First-principles data

[r²SCAN] orthorhombic K3EuSi3O8(OH)2 (Pnma): elastic constant (C11) = 126 GPa, elastic constant (C12) = 33.5 GPa, elastic constant (C13) = 32.2 GPa, elastic constant (C22) = 63.0 GPa, elastic constant (C23) = 23.9 GPa, elastic constant (C33) = 108 GPa
[r2SCAN+rVV10] triclinic C10H8CuN2O6V2 (P-1): elastic constant (C45) = 7.1 GPa, elastic constant (C46) = 2.1 GPa, elastic constant (C56) = 0.4 GPa
[r²SCAN] cubic Pt2Zn3Al (Fd-3m): elastic constant (C11) = 217 GPa, elastic constant (C12) = 103 GPa, elastic constant (C44) = 33.9 GPa
[r²SCAN] Hf2Se3 (Cc): elastic constant (C44) = 55.4 GPa, elastic constant (C55) = 56.3 GPa, elastic constant (C66) = 45.7 GPa, elastic constant (C15) = -1.2 GPa, elastic constant (C25) = -1.0 GPa, elastic constant (C35) = -2.2 GPa
[r2SCAN+rVV10] monoclinic Ba6PdP2 (C2/m): elastic constant (C46) = 3.4 GPa
[r²SCAN] tetragonal InAsO4 (I41/amd): elastic constant (C11) = 235 GPa, elastic constant (C12) = 58.1 GPa, elastic constant (C13) = 122 GPa, elastic constant (C33) = 367 GPa, elastic constant (C44) = 65.9 GPa, elastic constant (C66) = 26.2 GPa
[r²SCAN] orthorhombic RuIr (Pmma): elastic constant (C11) = 708 GPa, elastic constant (C12) = 210 GPa, elastic constant (C13) = 209 GPa, elastic constant (C22) = 652 GPa, elastic constant (C23) = 209 GPa, elastic constant (C33) = 642 GPa
[r2SCAN+rVV10] BiNi2Te2 (P63/mmc): elastic constant (C11) = 122 GPa, elastic constant (C12) = 55.4 GPa, elastic constant (C13) = 27.9 GPa, elastic constant (C33) = 47.3 GPa, elastic constant (C44) = 20.4 GPa